We ran r²SCAN on CsBe2(BO3)F2 [R32] and found that its DOS effective mass m_d* of the conduction band is 0.51 m_e, its effective density of states at the conduction band edge at 300 K is 9.3e+18 cm⁻³, its energy difference between the first and second conduction bands is 1.76 eV, its hole mass is 3.7 m_e, its density-of-states mass m_d* for holes is 7.0 m_e and its 300 K effective density of valence-band states N_V is 4.6e+20 cm⁻³.